* ZrV2TaN4 in P2/m: r2SCAN+rVV10 (remark: doubtful: it includes the strain energy of another functional's geometry) ΔEf -1.41 eV/atom
* Zr2Au in I4/mcm: r2SCAN+SOC (remark: doubtful: it includes the strain energy of another functional's geometry) ΔEf -0.45 eV/atom
* trigonal MgCd5Se3Te3 in P3m1, no. 156: r²SCAN ΔEf -0.74 eV/atom
* monoclinic hafnium telluride (Hf5Te) in C2/m, no. 12: GGA-PBEsol ΔEf -0.16 eV/atom
* orthorhombic SnCu2SSe2 in Cmc2_1, no. 36: MACE-MPA-0 (machine-learned potential) ΔEf -0.29 eV/atom
* Ca2SiSe5 in Cm: SevenNet-l3i5 (machine-learned potential) ΔEf -1.07 eV/atom
* orthorhombic Nb2TiCN2 in Amm2, no. 38: rMS-RPBEl (remark: doubtful: it includes the strain energy of another functional's geometry) ΔEf -0.79 eV/atom
* monoclinic ordered Mg0.25Zn0.25Cd0.5Te in Cm, no. 8: PET-MAD-S 1.6+D3(BJ) (machine-learned potential) ΔEf -0.68 eV/atom
* V2Ru2Co3Pt in Fmmm: GGA-PBEsol ΔEf -0.22 eV/atom
* trigonal NaKAsH in P3m1, no. 156: RPA@r2SCAN ΔEf -0.42 eV/atom
* Li2BeZnSb2 in P-4m2: PET-OMat-S (machine-learned potential) ΔEf -0.26 eV/atom
* tetragonal titanium copper germanide (Ti2CuGe) in P4/mmm, no. 123: DFT-LDA ΔEf -0.43 eV/atom
* Ti3Ag5 in Amm2: WC ΔEf 0.08 eV/atom
* rhombohedral GaLuB2O6 in R-3, no. 148: GGA-PBEsol ΔEf -2.69 eV/atom
* tetragonal CdPdAu6 intermetallic in I4/mmm, no. 139: BLYP ΔEf -0.12 eV/atom
* rhombohedral zirconium nitride (Zr2N) in R-3m, no. 166: r²SCAN ΔEf -1.31 eV/atom
* tetragonal BeMgSi2As4 in I-4, no. 82: PET-OMAD-S (machine-learned potential) ΔEf -0.20 eV/atom
* tetragonal Ta3WMo2 intermetallic in P4/mmm, no. 123: PET-OMat-S (machine-learned potential) ΔEf -0.15 eV/atom
* monoclinic beryllium zinc selenide (BeZn3Se4) in Pm, no. 6: r²SCAN ΔEf -0.84 eV/atom
* trigonal tin platinum sulfide (Sn2PtS6) in P-3m1, no. 164: rVV10 ΔEf -0.48 eV/atom
* tetragonal lithium indium oxide (LiInO2) in I-42d, no. 122: RPA@r2SCAN ΔEf -1.88 eV/atom
* cubic TaRuNiZn intermetallic in F-43m, no. 216: OFR2 ΔEf -0.25 eV/atom
* tetragonal NbCu intermetallic in P4/mmm, no. 123: DFT-LDA ΔEf 0.06 eV/atom
* Lu2ZnC in P63/mmc: HSE (remark: doubtful: it relaxed to a cell whose proportions differ from the given one's by over 8%) ΔEf -0.32 eV/atom